Calculated properties

| formula | space group | functional | shear modulus [GPa] | Young's modulus [GPa] |
|---|---|---|---|---|
| Cu1 La1 Sb2 | P4/nmm, tetragonal | r2SCAN+rVV10 | 30 | 78 |
| Sr3(BO3)2 (strontium orthoborate) | R-3c, rhombohedral | DFT-r2SCAN | 21 | 57 |
| Hf3 O12 Pb4 Ti1 | Pm, monoclinic | DFT-r2SCAN | 62 | 161 |
| B2 Fe1 W2 | Immm, orthorhombic | DFT-r2SCAN | 200 | 495 |
| In1 N1 Zr2 | P6_3/mmc, hexagonal | DFT-r2SCAN | 86 | 215 |
| ThNi3B | Imma | r2SCAN+rVV10 | 63 | 167 |
| Te2O5 | P21 | r2SCAN+rVV10 | 46 | 109 |
| Al1 Hf1 Zn2 | P4/mmm, tetragonal | DFT-PBEsol | 78 | 191 |
| Bi3 Ca3 Pd2 | Cmcm, orthorhombic | r2SCAN+rVV10 | 27 | 70 |
| In2 S1 Te2 | R3m, rhombohedral | r2SCAN+rVV10 | 11 | 29 |
| Au1 Cu1 S1 | Cmme, orthorhombic | DFT-r2SCAN | 3 | 8 |
| Ga1 La1 Ni3 Pd1 | P2/m, monoclinic | DFT-r2SCAN | 56 | 147 |
| YAgTe2 | P3m1 | r2SCAN+rVV10 | 13 | 35 |
| Ge1 Sb3 Zr5 | P6_3/mcm, hexagonal | r2SCAN+rVV10 | 73 | 184 |
| Hf2 Sb1 Sc1 | Cmcm, orthorhombic | r2SCAN+rVV10 | 51 | 131 |
| Ge1 Mg2 N2 | P4_2/mbc, tetragonal | DFT-r2SCAN | 82 | 197 |